formula	space group	case	method	remark	quadrupole coupling eQVzz/h of ²⁷Al [MHz]	net spin on the atom (in its Voronoi cell) [electrons]
α-Al2O3	R-3c	Cl on O's site next to a vacancy of Al, charge +1, spin 1/2, about C1 symmetry, nucleus: Al with 6 O at 1.81 to 2.01 Å, 1.92 Å from the atom with the most spin	PBEsol on HSE06 geometries	the ground state is unsure	-5.31	-0.003